Simulation summary

| formula | symmetry | experimental value | method | bulk elastic modulus [GPa] |
|---|---|---|---|---|
| wurtzite cadmium telluride | P6<sub>3</sub>mc | CdTe (zincblende, F-43m): bulk modulus 42.5 GPa (ultrasonic) | GGA-PBE | 35 |
| PbSiGe2 | P-4m2 | - | MACE-MPA-0 (machine-learned potential) | 42 |
| GaAlSb<sub>2</sub> | R3m | - | PET-OMat-S (machine-learned potential) | 48 |
| zinc metagermanate ilmenite | - | - | rigid-ion Morse (force field) | 192 |
| LiBaH<sub>3</sub> (lithium barium hydride) | Pm-3m | - | GGA-PBEsol | 42 |
| ZrIn<sub>3</sub> | Pm-3m | - | GGA-PBEsol | 84 |
| L12 Ni<sub>3</sub>Pt | Pm-3m | - | GGA-PBEsol | 236 |
| HfTi<sub>2</sub>Nb<sub>2</sub>N<sub>5</sub> | R3m | - | MACE-MPA-0 (machine-learned potential) | 282 |
| wurtzite indium nitride | - | bulk modulus 144 GPa (wurtzite, X-ray diffraction) | GGA-PBEsol | 135 |
| GaBP2 | R3m | - | PET-OMat-S (machine-learned potential) | 104 |
| ScLu2AlO6 | P-6m2 | - | MACE-MPA-0+D3(BJ) (machine-learned potential) | 171 |
| Al<sub>3</sub>PAsSb | Cm | - | PET-OMat-S+D3(BJ) (machine-learned potential) | 70 |